First-principles data

When a complex of Li replacing Zn and Hf replacing In in IGZO (P2/m, No. 10) (Ga and Zn ordered in rows, charge +1, spin 1/2, on the In site with 6 O at a mean 2.19 Å, about C1 symmetry) is calculated with DD-PBE0 on HSE06 geometries, the summed spin population Σρ(Ga) is -0.02 electrons, the summed spin population Σρ(Hf) is 0.00 electrons, the summed spin population Σρ(In) is 0.00 electrons, the summed spin population Σρ(Li) is 0.00 electrons, the summed spin population Σρ(O) is 1.02 electrons and the summed spin population Σρ(Zn) is 0.01 electrons.
We ran DD-PBE0 on HSE06 geometries on a complex of a native N interstitial and Mn replacing Ga in wurtzite gallium nitride (P63mc, No. 186) (charge +1, spin 2, about Cs symmetry) (remark: a state with opposed spins is lower; not HSE06's ground state) and found that its summed spin population Σρ(Ga) is 0.14 electrons, its summed spin population Σρ(Mn) is 3.08 electrons and its summed spin population Σρ(N) is 0.79 electrons.